Compound & Symmetry & Case & Functional & Remark & Result \\
\hline
a-In–Ga–Zn–O with cation ratio In:Ga:Zn = 10:1:1 & - & O atom (bonded to 4 In at 2.05 to 2.62 Å), quenched, defect-free, sample ID 3 & HSE06 on r2SCAN geometries & such values missed their lab check; a learned potential made the glass & ¹⁷O QCC (C_Q) 4.11 MHz \\
gaseous SiH3(hfac) & - & name: (hexafluoroacetylacetonato)silane & ωB97X-D3(BJ) & - & zero point energy (ZPE) 2.564 eV \\
α-quartz SiO2 & P3221 & Al on Si's site, in its lowest form at each charge & DFT-HSE06 & not checked against measurements & (0/+) donor level above the valence band 0.19 eV; dε(+1/0)/dP, referenced to the VBM -2 meV/GPa; pressure coefficient of E$_{C}$ − ε(+1/0) 107 meV/GPa \\
the gas-phase ion-pair formation e⁻ + W(CO)4(N2) → W(CO)4⁻ + N2⁺ + e⁻ & - & - & PBE0-D3(BJ)//ωB97X-D3(BJ) & not checked against measurements & E$_{th}$ (thermochemical, 0 K) 14.80 eV \\
rock salt Al0.67Sc0.33N with Y on 4.17% of the cation sites & - & stress-free, one quasi-random Al30Sc16Y2N48 cell & DFT-PBEsol & not checked against measurements & cell parameter a 4.254 Å \\
interstitial H in amorphous In2O3 & - & charge -1, as a hydroxyl whose O is bonded to In at 2.23 Å, In at 2.38 Å, In at 2.59 Å, with the next O 1.88 Å from H & DFT-r2SCAN & a learned potential made the glass; this method's wavenumbers just missed their lab check & O-H stretching vibration wavenumber without anharmonic correction 3334 cm-1; O–H bond length 0.986 Å; Bader charge of the hydrogen atom 0.59 e \\
amorphous In-Ga-O with In:Ga = 3:1 & - & In atom (bonded to 4 O; to 6 O without the defect; 2.39 Å from the defect) at an O vacancy (charge +2; the missing O was bonded to 3 In and 1 Ga; nearest metals In at 2.4 Å, In at 2.4 Å, In at 2.7 Å, Ga at 3.0 Å and Ga at 3.5 Å) & DFT-r2SCAN & such values missed their lab check, which had only other elements; a learned potential made the glass; includes a lasting rearrangement of the glass; the sign means little, as η is near 1 & ¹¹⁵In NQCC (C_Q) -321 MHz; quadrupolar asymmetry 0.99 \\
InGaZnO$_{4}$ in the amorphous state & - & O atom (neighbours Ga at 1.90 Å (which has 4 O), In at 2.13 Å (5 O), In at 2.14 Å (5 O); 2.67 Å from the defect) at an O vacancy (charge 0; the missing O was bonded to 1 In, 1 Ga and 1 Zn; nearest metals In at 1.8 Å, Zn at 1.9 Å, Ga at 2.3 Å, In at 2.9 Å and In at 3.5 Å) & r2SCAN with a full core hole & such values missed their lab check; a learned potential made the glass & O K-edge NEXAFS onset shift referenced to the same atom without the defect 0.16 eV; O K-edge NEXAFS centroid shift referenced to the same atom without the defect -0.07 eV \\
amorphous Ga-Zn-O with Ga:Zn = 1:2 & - & O atom (bonded to 4 Zn; 3.92 Å from the defect) at an O vacancy (charge 0; the missing O was bonded to 2 Ga and 1 Zn; nearest metals Ga at 1.6 Å, Ga at 1.6 Å, Zn at 2.9 Å, Zn at 3.4 Å and Zn at 3.4 Å) & DFT-r2SCAN & not checked against measurements; a learned potential made the glass; includes a lasting rearrangement of the glass; with the core hole its sign may differ & initial-state O 1s core-level binding energy shift relative to the O average in the defect-free film -0.43 eV; change in the atom's initial-state O 1s binding energy on introducing the defect -0.23 eV \\
ferroelectric Pca2_1 Hf$_{0.5}$Zr$_{0.5}$O$_{2}$(001) film sandwiched between W(110) electrodes under short-circuit conditions & - & 8 cation planes thick, ordered alloy, bcc W strained to fit the film, abrupt single-domain model, polarization counted from cubic fluorite, with 1 O added for each outermost cation at its top interface, polarized away from the top interface & TASK on r2SCAN+rVV10 geometries & not checked against measurements & E$_{⊥}$ in the film (normal to the film plane, negative if opposing P) -1.6 MV/cm \\
bare NiAl(110) surface & - & C atom (bonded to H, 2 C and Co; one of 5 alike) of intact adsorbed CoCp(CO)2, surface concentration Γ = 1.08 nm⁻² & r2SCAN ΔSCF on r2SCAN+rVV10 geometries & not checked against measurements & core-level C 1s binding-energy shift (relative to C bonded to H, 2 C and Co in gaseous CoCp(CO)2, after adding the adsorbate-free surface's work function) -1.68 eV; initial-state part of the C 1s shift (relative to C bonded to H, 2 C and Co in gaseous CoCp(CO)2, after adding the adsorbate-free surface's work function) 0.76 eV; final-state (screening) part of the C 1s shift (relative to C bonded to H, 2 C and Co in gaseous CoCp(CO)2, after adding the adsorbate-free surface's work function) -2.44 eV \\
amorphous In-Zn oxide (In:Zn = 1:1) & - & O atom (bonded to 2 In and 2 Zn; 3.82 Å from the defect) at interstitial H (charge +1; as a hydroxyl; nearest metals Zn at 2.5 Å, Zn at 2.6 Å, Zn at 2.6 Å, Zn at 2.7 Å and Zn at 2.7 Å) & LAK on r2SCAN geometries & such values missed their lab check; a learned potential made the glass; the structure isn't a minimum in HSE06; includes a lasting rearrangement of the glass & ¹⁷O QCC (C_Q) -1.80 MHz \\